* the gas-phase oxidative addition Ru(C6H6) + SiH2Cl2 → Ru(SiH2Cl)(C6H6)Cl: ωB97X-D3(BJ) d(Si–Cl) of the reacting bond in the second reactant 2.04 Å, Mayer bond order (MBO) of the reactive Si–Cl bond in the second reactant 1.18, Hirshfeld charge on Si in the second reactant 0.35 e
* product complex of the gas-phase ligand exchange SiHCl3 + Al(N(CH3)2)3 → SiHCl2N(CH3)2 + Al(N(CH3)2)2Cl, singlet spin state: ωB97X-D3(BJ) Si-Cl internuclear distance for the bond broken in going from reactants to products 4.04 Å, bond order (Mayer) of the Si–Cl bond broken on going from reactants to products 0.00, Al-N internuclear distance for the bond broken in going from reactants to products 1.97 Å, bond order (Mayer) of the Al–N bond broken on going from reactants to products 0.63, Si-N bond distance (bond that forms during the reaction) 1.85 Å, Mayer bond order of the Si–N bond formed in the reaction 0.83
* the transition state of the gas-phase reaction SiCl(CH3)3 + Si(CH3)(OSiH3)3 → Si(CH3)4 + SiCl(OSiH3)3, singlet path, step 2 of 2; second reactant: a molecular model of a methyl; surface modeled: a low-k organosilicate: ωB97X-D3(BJ) (remark: another of the model's groups binds in the highest saddle, which may lie too low) Si-Cl bond distance (bond that forms during the reaction) 2.55 Å, Mayer bond order of the Si–Cl bond formed in the reaction 0.52
* gaseous SiCl3(NSi2H6)⁺, doublet, cation of: trichloro(disilylamino)silane: ωB97X-D3(BJ) center-to-ligand Si-Cl separation 1.996 Å, center-to-ligand Si-N separation 1.796 Å, smallest Cl-Si-Cl angle (at the central atom) 113 degrees, largest Cl-Si-Cl angle (at the central atom) 114 degrees, smallest Cl-Si-N angle (at the central atom) 104 degrees, largest Cl-Si-N angle (at the central atom) 108 degrees
* gas-phase reaction SiCl3(CH2CH2CH3) + Si(OCH3)(OSiH3)3 → SiCl2(OCH3)(CH2CH2CH3) + SiCl(OSiH3)3, second reactant: a molecular model of a methoxy group; surface modeled: silica: ωB97X-D3(BJ) R_Si–Cl (reacting bond in reactant 1) 2.04 Å, first-reactant Mayer bond order for the Si–Cl bond that undergoes reaction 1.20, Hirshfeld atomic charge on silicon in reactant 1 0.36 e, d(Si–O) of the reacting bond in the second reactant 1.62 Å, Mayer bond order (MBO) of the reactive Si–O bond in the second reactant 1.24, reaction-site Si charge in the second reactant from Hirshfeld population analysis 0.6 e
* gaseous SiClI⁻, doublet, anion of: chloroiodosilylene: ωB97X-D3(BJ) distance between Si and Cl 2.193 Å, distance between Si and I 2.601 Å, Cl-Si-I bond angle 98 deg
* gaseous SiCl2Br2⁺, doublet, cation of: dibromodichlorosilane: ωB97X-D3(BJ) center-to-ligand Si-Cl separation 1.967 Å, center-to-ligand Si-Br separation 2.235 Å, angle between two Si–Br bonds 81 deg, smallest Br–Si–Cl valence angle 113 deg, ∠(Br–Si–Cl)_max 114 deg, angle between two Si–Cl bonds 117 deg
* the gas-phase oxidative addition Ru(PhEt) + SiH2Cl2 → Ru(SiH2Cl)(PhEt)Cl, PhEt: ethylbenzene: ωB97X-D3(BJ) d(Si–Cl) of the broken bond in the product 3.05 Å, Si-Cl Mayer BO (cleaved bond, product) 0.05, length of the newly formed Ru–Si bond in the product 2.27 Å, Mayer bond order (MBO) of the newly formed Ru–Si bond in the product 0.90, length of the newly formed Ru–Cl bond in the product 2.35 Å, Mayer bond order (MBO) of the newly formed Ru–Cl bond in the product 0.79
* reactant complex of the gas-phase ligand exchange WO2Cl2 + SiH3N(CH3)2 → WO2(N(CH3)2)Cl + SiH3Cl, singlet spin state: ωB97X-D3(BJ) Si-Cl bond distance (bond that forms during the reaction) 3.11 Å, Mayer bond order of the Si–Cl bond formed in the reaction 0.06
* gas-phase reaction SiCl(CH3)3 + Si(OH)(OSiH3)3 → Si(CH3)3(OSi(OSiH3)3) + HCl, second reactant: a molecular model of a lone silanol; surface modeled: silica: ωB97X-D3(BJ) R_Si–Cl (reacting bond in reactant 1) 2.08 Å, first-reactant Mayer bond order for the Si–Cl bond that undergoes reaction 1.09, Hirshfeld atomic charge on silicon in reactant 1 0.39 e, d(H–O) of the reacting bond in the second reactant 0.96 Å, Mayer bond order (MBO) of the reactive H–O bond in the second reactant 0.93
* intermediate of the gas-phase reaction SiCl3(CH2CH2CH3) + Si(NH2)4 → SiCl2(NH2)(CH2CH2CH3) + SiCl(NH2)3, singlet, whose only reacting bonds are the old Si-N and the new Si-N, off the path; second reactant: a molecular model of an amino group; surface modeled: silicon nitride: ωB97X-D3(BJ) Si-Cl internuclear distance for the bond broken in going from reactants to products 3.89 Å, bond order (Mayer) of the Si–Cl bond broken on going from reactants to products 0.00, Si-N internuclear distance for the bond broken in going from reactants to products 1.84 Å, bond order (Mayer) of the Si–N bond broken on going from reactants to products 0.81, Si-N bond distance (bond that forms during the reaction) 1.78 Å, Mayer bond order of the Si–N bond formed in the reaction 1.00
* the transition state of the gas-phase oxidative addition RhCl(CO) + SiH2Cl2 → Rh(SiH2Cl)Cl2(CO), triplet path: ωB97X-D3(BJ) bond-breaking Si···Cl distance 2.55 Å, MBO of the breaking Si–Cl bond 0.38, Rh-Si distance (forming bond) 2.30 Å, Mayer's bond order for the nascent rhodium-silicon bond 0.83, Rh-Cl distance (forming bond) 2.31 Å, Mayer's bond order for the nascent rhodium-chlorine bond 0.81
* the transition state of the gas-phase silylation BCl3 + Si2Cl6 → BCl2SiCl3 + SiCl4, singlet path: ωB97X-D3(BJ) Si-Cl distance (forming bond) 2.56 Å, Mayer's bond order for the nascent silicon-chlorine bond 0.35
* transition state of the gas-phase reaction SiCl(CH3)3 + Si(OH)3(Si(OH)3) → Si(CH3)3(Si(OH)3) + SiCl(OH)3, singlet path; second reactant: a molecular model of an oxygen vacancy, which is an Si-Si bond; surface modeled: silica: ωB97X-D3(BJ) (remark: another of the model's groups binds in the highest saddle, which may lie too low) bond-breaking Si···Cl distance 3.15 Å, MBO of the breaking Si–Cl bond 0.14, breaking Si–Si bond length 2.50 Å, Mayer bond index of the cleaving Si–Si bond 0.52, d(Si–Si) of the forming bond 2.82 Å, MBO of the forming Si–Si bond 0.35
* gaseous SiClBrI⁻, singlet, anion of: bromochloroiodosilyl radical: ωB97X-D3(BJ) distance between Si and Cl 2.168 Å, distance between Si and Br 2.358 Å, distance between Si and I 2.590 Å, Br-Si-Cl bond angle 97 deg, Br-Si-I bond angle 97 deg, Cl-Si-I bond angle 97 deg
* the transition state of the gas-phase ligand exchange SiH2Cl2 + Al(CH3)3 → SiH2ClCH3 + Al(CH3)2Cl, singlet path: ωB97X-D3(BJ) bond-breaking Si···Cl distance 2.33 Å, MBO of the breaking Si–Cl bond 0.64, bond-breaking Al···C distance 2.14 Å, MBO of the breaking Al–C bond 0.49, Si-C distance (forming bond) 2.12 Å, Mayer's bond order for the nascent silicon-carbon bond 0.70